Calculated properties

Q: What does HSE06 hybrid DFT give for a (001) slab of MgSi2O5 [Cmcm] (19.2 Å thick film)?
A: The ionization energy is 8.44 eV.

Q: What does r2SCAN+SOC give for a V_Ca^{0} center (site 2 of 2) in Ca2BiSb [R3m] (32-atom supercell, referenced to the pure elements) (remark: doubtful: it includes the strain energy of another functional's geometry)?
A: The formation energy is 2.73 eV.

Q: What does vdW-DF-C09 give for HfCrAl4 [Pmma]?
A: The density of states within about 0.4 eV of the Fermi level is 0.568 states/eV per atom, the spin polarisation near the Fermi level is -8.26 % and the largest spin moment on one atom is 1.036 μB.

Task: estimate the r2SCAN+SOC result for MoPt4 [I4/mmm].
Answer: volume 15.2 Å³/atom

Task: estimate the DFT (PBEsol) result for CaMnOS [Cmc21] (remark: not the ground state).
Answer: bulk modulus 74 GPa

Q: What does r2SCAN meta-GGA give for a (001) slab of VGe [P213] (9.6 Å thick film)?
A: The density of states within about 0.2 eV of the Fermi level is 0.529 states/eV per atom.

Q: What does r2SCAN meta-GGA give for a Pb_As center in Pd3As [P1] (substitution level 1/8)?
A: The density of states within about 0.4 eV of the Fermi level is 0.422 states/eV per atom.

Q: What does DFT (PBEsol) give for ordered La2YSb1.5P0.5 [Amm2]?
A: The volume is 28.8 Å³/atom.

Q: What does DFT (PBEsol) give for a (110) slab of Cs2NaFeCl6 double perovskite [Fm-3m] (10.9 Å thick film)?
A: The ionization energy is 5.89 eV.

Task: estimate the r2SCAN meta-GGA result for YWB4 [Pbam].
Answer: formation energy -0.64 eV/atom

Task: estimate the PET-MAD-S 1.6 (machine-learned potential) result for Cs6Sn2Bi3Sb3 [P1].
Answer: volume 46.9 Å³/atom

Q: What does DFT (PBEsol) give for a B_i^{0} center in WMo2C3 [P-62m] (36-atom supercell, referenced to the pure elements)?
A: The formation energy is 0.52 eV.